We ran r2SCAN+rVV10 on C18H12N4 (P-1, no. 2) (under 2 GPa pressure) and found that its calculated band gap is 1.4 eV. When KH2PO3Se (Cm, no. 8) (shear strain of +3.6% between the [100] and [010] directions) is calculated with HSE06@PBE, the calculated band gap is 5.1 eV.